Calculated properties

[r²SCAN (VASP)] oxygen on the Ir(111)-supported Pt monolayer following 1 L O2 exposure at 450 K: differential O adsorption energy at the final coverage = -0.73 eV, average oxygen chemisorption energy = -0.66 eV
[the mean of r²SCAN and BEEF-vdW] oxygen on the Ru(0001)-supported Pt monolayer following 10 L O2 exposure at 450 K: differential O adsorption energy at the final coverage = -0.37 eV, average oxygen chemisorption energy = -0.31 eV
[the mean of r²SCAN and BEEF-vdW] O/Mo(110) after exposure to 29.4 L of O2 at 400 K: differential O adsorption energy at the final coverage = -3.22 eV, average oxygen chemisorption energy = -3.90 eV
[the mean of r²SCAN and BEEF-vdW] O/Nb(110) after exposure to 1000 L of O2 at 250 K (remark: a bulk oxide is more stable): differential O adsorption energy at the final coverage = -3.55 eV, average oxygen chemisorption energy = -4.30 eV
[r²SCAN (VASP)] O/Rh(111) after exposure to 10 L of O2 at 450 K: differential O adsorption energy at the final coverage = -2.11 eV, average oxygen chemisorption energy = -2.10 eV
[the mean of r²SCAN and BEEF-vdW] O/W(110) after exposure to 10 L of O2 at 300 K: differential O adsorption energy at the final coverage = -3.76 eV, average oxygen chemisorption energy = -3.97 eV
[the mean of r²SCAN and BEEF-vdW] oxygen on a monolayer of Rh on Ru(0001), after 100 L of O2 at 600 K (remark: a bulk oxide is more stable): differential O adsorption energy at the final coverage = -1.01 eV, average oxygen chemisorption energy = -1.63 eV
[r²SCAN (VASP)] oxygen on the W(110)-supported Mo monolayer following 1000 L O2 exposure at 250 K: differential O adsorption energy at the final coverage = -3.40 eV, average oxygen chemisorption energy = -3.98 eV
[r²SCAN (VASP)] oxygen adsorbed on +2%-strained Ru(0001) after dosing 30 L O2 at 200 K: differential O adsorption energy at the final coverage = -2.15 eV, average oxygen chemisorption energy = -2.66 eV
[r²SCAN (VASP)] O/Os(0001) after exposure to 100 L of O2 at 300 K: differential O adsorption energy at the final coverage = -1.89 eV, average oxygen chemisorption energy = -2.34 eV
[BEEF-vdW (VASP)] O/Pd(111) after exposure to 10 L of O2 at 450 K: differential O adsorption energy at the final coverage = -1.22 eV, average oxygen chemisorption energy = -1.24 eV
[BEEF-vdW (VASP)] O/Ir(111) after exposure to 30 L of O2 at 200 K: differential O adsorption energy at the final coverage = -1.14 eV, average oxygen chemisorption energy = -1.29 eV